First-principles data

crystal & system & theory & remark & result \\
\hline
hafnium silicate model compound Si(OH)3-OHf(OH)3 undergoing Si–O cleavage by H3PO4 in aqueous medium & explicit solvation by 3 further H2O, 1 mol dm⁻³ etchant, by an associative mechanism & ωB97M-V/C-PCM//B3LYP-D4 & this method missed its lab check; the change with temperature is unreliable; the metal has fewer neighbors than in many solids, so may react far more easily than its film; the metal may hold too few waters; forms with a further bridge, which can be much lower, were left out & log₁₀(k_TST/s⁻¹) per bond (80 °C, [etchant] = 1 M) 4.2; log₁₀(k_TST/s⁻¹) per bond (160 °C, [etchant] = 1 M) 5.6 \\
Si(NH2)3-NHSiH3 + 2 HF reaction in water (Si–N cleavage, silicon nitride cluster model) & associative route in 1 M pre-associated etchant with 3 extra explicit solvent waters & r2SCAN-D4/SMD//B3LYP-D4 & this method missed its lab check; the change with temperature is unreliable; probably overstates the barrier, as another protonated group would leave first; ωB97M-V's Si-N barriers are far below those from measured etch rates & base-10 logarithm of the per-bond Eyring rate in s⁻¹ at 80 °C and a pre-associated etchant concentration of 1 mol L⁻¹ 6.0 \\
Si–O bond cleavage in SiF3-OSiF3 (a cluster model of SiO2) by HF together with H3O⁺ in aqueous solution & associative route in 1 M pre-associated etchant with 3 extra explicit solvent waters & ωB97M-V/C-PCM//B3LYP-D4 & this method missed its lab check; the change with temperature is unreliable; rough, as its top isn't a saddle & base-10 logarithm of the per-bond Eyring rate in s⁻¹ at 80 °C and a pre-associated etchant concentration of 1 mol L⁻¹ 0.9 \\
aqueous cleavage of the Si-H bond of Si(OH)-H on an edge of a ten-atom cage cut from silicon and capped with H, as on a (100) face (a cluster model of silicon) by HF & explicit solvation by 3 further H2O, 1 mol dm⁻³ etchant, by an associative mechanism & PBE0-D3(BJ)/SMD//B3LYP-D4 & this method missed its lab check; the change with temperature is unreliable & log₁₀(k_TST/s⁻¹) per bond (80 °C, [etchant] = 1 M) 2.5 \\